DFT results

Within r2SCAN ΔSCF, Be on Al's site next to Sc on Al's site in wurtzite AlN (P63mc) (charge -1, atom: Be with 4 N at 1.78 to 1.92 Å, part of the defect) (remark: such values missed their lab check, which had only other elements; functionals differ on Be's initial-state shifts) is found to have a Be 1s initial-state CLS vs. Be_Al (q = -1) of 0.01 eV and a final-state contribution to the Be 1s core-level shift relative to Be on the Al site in charge state -1 of -0.01 eV.

A defect pair of substitutional Be on the Ga site and substitutional F on the N site in wurtzite GaN (charge -1, atom: Be with 1 F at 1.63 Å and 3 N at 1.75 to 1.82 Å, part of the defect) was studied in r2SCAN ΔSCF (remark: such values missed their lab check, which had only other elements; functionals differ on Be's initial-state shifts), where its Be 1s initial-state CLS vs. Be_Ga (q = -1) equals 0.15 eV and its final-state contribution to the Be 1s core-level shift relative to Be on the Ga site in charge state -1 equals 0.25 eV.